DFT results

| crystal | space group | system | method | result |
|---|---|---|---|---|
| MgPdBi | F-43m | on the lattice of MgNiBi | PBEsol | mean distance to the nearest neighbour 2.675 Å; mean distance from the Pd site to its 8 nearest neighbours 2.675 Å |
| Al2AsInP2 | I-4m2, tetragonal | on the lattice of InAl2P2Sb | PBEsol | mean distance to the nearest neighbour 2.492 Å; mean distance from the As site to its 4 nearest neighbours 2.526 Å |
| c-AsB | - | +2.4% uniaxial strain along [001], other dimensions held | PBEsol | mean distance to the nearest neighbour 2.082 Å; shortest distance from As to its first shell of neighbours 2.082 Å; longest distance from As to its first shell of neighbours 2.082 Å |
| CHfNTi | P3m1, trigonal | on the lattice of HfMoCN | r2SCAN | mean distance to the nearest neighbour 2.217 Å; mean distance from the Ti site to its 6 nearest neighbours 2.204 Å |